At the LAK on r2SCAN geometries level, a Ga atom (bonded to 4 O and 1 H; to 5 O without the defect; 1.76 Å from the defect) at interstitial H (charge -1; as H on metal; nearest metals Ga at 1.7 Å, Ga at 1.8 Å, Zn at 2.7 Å, Zn at 3.0 Å and Ga at 3.1 Å) in amorphous ternary oxide containing gallium and zinc in a mole ratio of 2 to 1 (remark: such values missed their lab check; a learned potential made the glass; usually not the lowest form at this charge) shows a nuclear quadrupole coupling constant C_Q of ⁷¹Ga of 6.2 MHz.

According to DFT (r2SCAN), a Ga atom (bonded to 4 O; 3.54 Å from the defect) at interstitial H (charge -1; as H on metal; nearest metals Ga at 1.6 Å, Zn at 2.2 Å, Zn at 2.8 Å, Ga at 2.9 Å and Ga at 3.0 Å) in amorphous ternary oxide containing gallium and zinc in a mole ratio of 5 to 1 (remark: such values missed their lab check; a learned potential made the glass; usually not the lowest form at this charge; the sign means little, as η is near 1) has a nuclear quadrupole coupling constant C_Q of ⁷¹Ga of 18.2 MHz and an EFG asymmetry parameter η of 1.

At the r2SCAN with semicore states level, a Ga atom (bonded to 5 O at 1.91 to 2.17 Å) in amorphous In-Ga oxide (In:Ga = 1:5) (defect-free, quenched sample 8) (remark: such values missed their lab check; a learned potential made the glass) shows a nuclear quadrupole coupling constant C_Q of ⁷¹Ga of 17.9 MHz.